At the transition-state theory on r2SCAN+rVV10 with RPBE's prefactor level, one adsorbed Cl atom on an Co(0001) substrate (remark: this method missed its lab check on barriers) shows a jump rate per path along the easiest diffusion direction at 25 °C of 7.6e+08 s⁻¹, a jump rate per path along the easiest diffusion direction at 100 °C of 4e+09 s⁻¹, a jump rate per path along the easiest diffusion direction at 250 °C of 2.6e+10 s⁻¹ and a jump rate per path along the easiest diffusion direction at 400 °C of 7.5e+10 s⁻¹.
At the HSE06 level, Al on N's site in a stack of monoclinic HfO2(010) between TiN(001) electrodes with 3.7 more O per nm² (2.4 Å from the electrode's outer plane at interface 1, at a site bonded to 5 Ti, 9.4×10¹³ per cm²) (remark: one site in one model; the defect moves or rebonds away from this site; includes a wider rearrangement of the stack; a hybrid's energy for a metal is a doubtful reference; not checked against measurements) shows a formation energy at the electrode's Fermi level (against fcc Al and N2 molecules) of 2.15 eV.
According to r2SCAN, Sc-doped wurtzite AlN with Sc on 41.7% of cation sites ((0001) thin film under +2% biaxial strain, one quasirandom Al28Sc20N48 supercell, monodomain state) (remark: not checked against measurements) has a stiffness coefficient C11 of 285 GPa, a stiffness coefficient C12 of 144 GPa, a stiffness coefficient C13 of 134 GPa, a stiffness coefficient C33 of 129 GPa and a stiffness coefficient C44 of 119 GPa.
According to harmonic transition-state theory on RPBE//rev-vdW-DF2, the reaction Ru(EtCp)2* → Ru(EtCp)* + (EtCp)* on Ru(0001) precovered with 10.1 H per nm² (simulation cell of 1.59 nm² in the surface plane) (remark: the search may have missed a lower arrangement of the layer; DFT didn't follow the whole path; may be too fast, as any rise to the separated fragments isn't counted; the reactant is unbound in this method, so this means little) has a lg(k_fwd/s⁻¹) at 200 °C of -5.2, a lg(k_fwd/s⁻¹) at 300 °C of -2.0 and a lg(k_fwd/s⁻¹) at 400 °C of 0.3.
At the r2SCAN + spin-orbit coupling level, RhBe (Pm-3m) (r2SCAN structure) shows a specific Sharvin conductance, (001) plane of 1.37 ×10¹⁵ S/m², a specific Sharvin conductance, (110) plane of 1.38 ×10¹⁵ S/m² and a specific Sharvin conductance, (111) plane of 1.40 ×10¹⁵ S/m².
At the RPBE level, the V_Ta–Mn_Ta center in theta-tantalum(III) nitride (P-6m2, No. 187) (in the energetically most favorable arrangement on its migration route) (remark: not checked against measurements) shows a defect relaxation volume of -5.2 Å3, a solute local moment of 3.2 Bohr magnetons and a ΔM_tot (defective minus pristine cell) of 3.8 Bohr magnetons.
According to PBEsol on rescaled r2SCAN geometries, a free-standing 1.63 nm diameter [110] nanowire of CoSi2 (Fm-3m) (63 atoms per repeat, as Co21Si42) has a g(EF), electronic density of states per atom at the Fermi level of 0.414 states/(eV atom).
At the HISS level, a single N-for-O substitution in an amorphous oxide with cation composition In:Ga:Zn = 2:1:2 (O site with d(O–Zn) = 1.98 Å and d(O–In) = 2.08, 2.09 Å in the defect-free cell) (remark: a learned potential made the glass; not checked against measurements, and a related check on crystals missed; one site in one model) shows an energy change on filling the oxygen vacancy from ½N2 (charge 0 before and -1 after, Fermi level at the conduction band edge, negative if favourable) of 0.34 eV and an energy change on filling the oxygen vacancy from ½N2 (charge +2 before and -1 after, Fermi level at the conduction band edge, negative if favourable) of -0.33 eV.
At the scalar-relativistic r2SCAN level, the cesium–platinum neutral-atom pair in isolation (lowest-lying state found, taken as positive with the positive pole at Pt) shows a dipole moment function μ(R) at R = 1.5 Å of -3.69 D, a dipole moment function μ(R) at R = 1.6 Å of -3.95 D, a dipole moment function μ(R) at R = 1.8 Å of -4.61 D, a dipole moment function μ(R) at R = 2 Å of -5.31 D, a dipole moment function μ(R) at R = 2.2 Å of -6.01 D and a dipole moment function μ(R) at R = 2.4 Å of -6.69 D.
At the r2SCAN+rVV10 level, the reaction Ru(EtCp)2 → C14H17Ru* + H* (by C-H scission, on the surface's metal atoms; Ru(EtCp)2 = bis(ethylcyclopentadienyl)ruthenium) at a full inhibitor layer of 1,3-dimethylimidazol-2-ylidene (bound by IMe → C5H7N2* + ½ H2; 3.4 per nm²), less one molecule per cell, on bare TiN(100) (1.78 nm² cell) (remark: not checked against measurements; a higher saddle may lie on the way; an unconfirmed saddle) shows an apparent activation energy relative to the separated reactants of 0.98 eV, an activation barrier from the adsorbed state of 1.96 eV and an ETS(inhibited) − ETS(uninhibited), each at its best site of 0.65 eV.
According to r2SCAN ΔSCF on r2SCAN+rVV10 geometries, an O atom (in C2H5O2; bonded to H and C) of reacted acetic acid (turned into C2H5O2 (with H from the slab, on Si)) on Si(111):H with a single H on every topmost Si atom (coverage 0.87 × 10¹⁴ cm⁻²) (remark: not checked against measurements; other products may be lower) has a ΔBE(O 1s) vs. O bonded to H and C in AcOH(g) of -2.41 eV, an initial-state part of the O 1s shift (relative to O bonded to H and C in gaseous AcOH) of -0.57 eV and a final-state (screening) part of the O 1s shift (relative to O bonded to H and C in gaseous AcOH) of -1.84 eV.
At the ωB97M-V/SMD//B3LYP-D4 with no outer waters level, [Co(SO4)(H2O)5]+ (solvent: water) (octahedral, singlet, ligand bound by 1 sulfuryl O; ligand, in any protonation state: sulfate) shows a Wiberg bond order from Co to the ligand's sulfuryl O of 0.45, a smallest Co–O(water) Wiberg bond index (WBI) of 0.31 and a WBI_max(Co–OH₂) of 0.38.
According to r2SCAN, a Ga atom (bonded to 5 O; 3.68 Å from the defect) at interstitial H (charge -1; as H on metal; nearest metals In at 1.9 Å, In at 1.9 Å, Zn at 2.7 Å, In at 3.2 Å and In at 3.3 Å) in a-InGaZnO (In:Ga:Zn = 3:2:1) (remark: such values missed their lab check; a learned potential made the glass; usually not the lowest form at this charge) has a ⁷¹Ga quadrupolar coupling constant C_Q of -16.2 MHz and a quadrupolar asymmetry parameter ηQ of 0.56.
According to r2SCAN ΔSCF, a Zn atom (neighbours O at 1.97, 1.97, 1.99 and 2.11 Å; nearest metal In at 3.09 Å) in a-InGaZnO (In:Ga:Zn = 3:1:1) (undefected host, quenched structure no. 3) (remark: not checked against measurements; a learned potential made the glass) has a Zn 2p chemical shift in binding energy, referenced to the average of all Zn sites in the defect-free film of -0.04 eV.
At the scalar-relativistic r2SCAN level, an isolated pair of neutral C and La atoms (lowest electronic state found) shows an energy of the next electron configuration found above the lowest at 0.9 Å separation of 0.93 eV, an energy of the next electron configuration found above the lowest at 1 Å separation of 0.86 eV and an energy of the next electron configuration found above the lowest at 1.1 Å separation of 0.92 eV.
According to scalar-relativistic r2SCAN, the ruthenium–mercury neutral-atom pair in isolation (lowest state found, φ defined by V(r) = (Z_1Z_2e²/4πε_0r)φ(r)) (remark: not checked against measurements) has a φ(r = 1.5 Å) of 0.000997, a φ(r = 1.6 Å) of 0.000710, a φ(r = 1.8 Å) of 0.000329, a φ(r = 2 Å) of 0.000137, a φ(r = 2.2 Å) of 4.61e-05 and a φ(r = 2.4 Å) of -1.59e-06.
According to r2SCAN + spin-orbit coupling + Boltzmann transport, Heusler Rh2CuSn (Fm-3m, No. 225) (remark: the same calculation in r2SCAN missed its lab check) has an electron mean free path at 295 K, ρλ/ρph of 28.1 nm and a current-weighted average mean free path of electrons at 295 K of 33.5 nm.
According to unimolecular rate theory on CCSD(T)//PBE0-D3(BJ), gaseous HfCl3 (10 Pa diluted in 100 Pa N2) (remark: the same calculation in ωB97M-V missed its lab check on main-group rates) has an upper-limit log10 k_tot (k_tot in s⁻¹), single-step unimolecular dissociation, all channels, 100 °C of -53.3, an upper-limit log10 k_tot (k_tot in s⁻¹), single-step unimolecular dissociation, all channels, 200 °C of -39.2, an upper-limit log10 k_tot (k_tot in s⁻¹), single-step unimolecular dissociation, all channels, 300 °C of -30.2 and an upper-limit log10 k_tot (k_tot in s⁻¹), single-step unimolecular dissociation, all channels, 400 °C of -23.9.
At the LAK on r2SCAN geometries level, an O atom (bonded to 4 In; 2.51 Å from the defect) at an O vacancy holding one H (charge +1; as H on metal; the missing O was bonded to 4 In; nearest metals In at 2.0 Å, In at 2.3 Å, In at 2.4 Å, In at 2.4 Å and In at 3.4 Å) in a-InGaZnO (In:Ga:Zn = 3:1:2) (remark: such values missed their lab check; a learned potential made the glass; the structure isn't a minimum in HSE06; includes a lasting rearrangement of the glass) shows an oxygen-17 quadrupolar coupling C_Q of 2.23 MHz.
At the HSE06 on r2SCAN geometries level, interstitial H (charge 0; as H on metal; nearest metals Zn at 1.8 Å, Zn at 2.0 Å, In at 2.2 Å, Zn at 3.1 Å and Zn at 3.1 Å) in amorphous In-Zn oxide (In:Zn = 1:2) (remark: not checked against measurements; a learned potential made the glass; the structure isn't a minimum in HSE06; this form is never the stable one in HSE06) shows a standard deviation of the full EPR spectrum due to In, Ga and H hyperfine splittings of 29.0 mT, a standard deviation of the full EPR spectrum due to In, Ga and H hyperfine splittings excluding the largest-contributing nucleus of 14.6 mT and a spin delocalization (participation ratio, fraction of the ~160-atom cell) of 0.042.
According to PBEsol on r2SCAN geometries, an extra Zn atom in porous organosilicate glass (SiCOH) with two methyl groups to three Si (Fermi level at mid-gap) (remark: not checked against measurements; the glass is a bond-switching model; no lower charge was tried) has a most stable charge state of 0.00 e.
According to RPBE ΔSCF on r2SCAN+rVV10 geometries, a surface Al atom (bonded to 6 Ni and 4 Al, and to F of the adsorbate; 0.1 Å above the adsorbate-free surface's top heavy atom; Al-Ni 2.46 to 2.62 Å, Al-Al 2.88 to 3.01 Å, Al-adsorbate F 1.70 Å; one of 2 alike) beside reacted SF6 (split into F3S (on Ni) and 3 × F (on Al)) on clean NiAl(110) surface (coverage 1.08 × 10¹⁴ cm⁻²) (remark: its lab check passed, but had no case like this; its calibration, in a metal, may not carry over; other products may be lower) has an Al 2p3/2 binding energy (referenced to the Fermi level, calibrated to one measured line) of 72.81 eV.
According to rev-vdW-DF2, CHCHCHC(ads) on Si-terminated TiSi2(111), C54 phase (remark: the surface itself rearranges) has a shortest C–Si bond length between adsorbate and surface of 1.82 Å, a shortest C–Ti bond length between adsorbate and surface of 2.25 Å, a d(C–C) in the adsorbate of 1.42 Å and a d_C–H of the adsorbed species of 1.09 Å.
At the PBEsol on r2SCAN+rVV10 geometries level, a polar o-phase (Pca21) HfO2 (111) film with 5 layers of metal ions and vacuum on both sides (peroxide-type oxygen adsorption on both sides, 1 O per side per 45 Å² cell, polar c-axis) (remark: not checked against measurements) shows a ΔE_bulk of the parent phase relative to the m-phase (P21/c) of 60.0 meV per cation and an E_vac(P+ face) − E_vac(P− face) of -2.30 eV.